First-principles data

2H-WS2 (space group P63/mmc), C on S's site next to interstitial H, 2H polytype, at the measured lattice, charge -1, C3v symmetry by r²SCAN => H-C bond distance at the defect site 1.089 Å, net integrated spin magnetization 0 μ_B
4H-SiC, carbon-on-silicon antisite adjacent to an interstitial hydrogen atom (C$_{\mathrm{Si}}$–H$_{\mathrm{i}}$), 4H polytype, charge 0, Cs symmetry by RPBE at r²SCAN's lattice => defect bond length d_H-C (shortest) 1.106 Å, average distance between the defect C atom and 3 neighboring C atoms 1.570 Å
bixbyite In$_{2}$O$_{3}$, carbon atom occupying an oxygen lattice site adjacent to an interstitial hydrogen atom (C$_{\mathrm{O}}$–H$_{\mathrm{i}}$), charge -1, C1 symmetry by r²SCAN => H-C bond distance at the defect site 1.095 Å, net integrated spin magnetization 0 μ_B
ZrHfO$_{4}$ (space group No. 7), carbon atom occupying an oxygen lattice site adjacent to an interstitial hydrogen atom (C$_{\mathrm{O}}$–H$_{\mathrm{i}}$), polar orthorhombic phase, Hf and Zr in alternate (001) planes, charge +1, at a 3-fold site of O, C1 symmetry by r²SCAN (remark: the structure may be metastable in r2SCAN) => H-C bond distance at the defect site 1.091 Å, net integrated spin magnetization 0 μ_B
α-Al2O3 (space group R-3c), C on O's site next to interstitial H, charge 0, C1 symmetry by HSE06 at r²SCAN's lattice => H-C bond distance at the defect site 1.086 Å
cubic diamond (C), aluminum substitutional adjacent to an interstitial hydrogen atom (Al$_{\mathrm{C}}$–H$_{\mathrm{i}}$), charge 0, Cs symmetry by RPBE at r²SCAN's lattice => H-C bond distance at the defect site 1.121 Å